Simulation summary

Crystal & System & Theory & Remark & E(+1/0) − EV, with EV of amorphous Al2O3 [eV] & E(0/-1) − EV, with EV of amorphous Al2O3 [eV] \\
\hline
interstitial-type H defect near the boundary of non-crystalline Al2O3 on non-crystalline SiO2 & z = 5.1 Å into a-SiO2 (z = 0 at interface 1), nearest bonded atoms 1 O at q = +1 and 1 Si at q = -1 & DFT-r2SCAN & one site in one model; a metastable level in HSE06; its depth differs with its charge; the same calculation in HSE06 missed its lab check & 4.09 & 1.58 \\